DFT results

[rev-vdW-DF2] Mo2PtTi3 [P4/mmm]: N(E) within ~0.4 eV of E_F = 0.990 states/eV per atom
[vdW-DF2] Ni4Ru8TiV3 [I4/mmm]: N(E) within ~0.4 eV of E_F = 0.879 states/eV per atom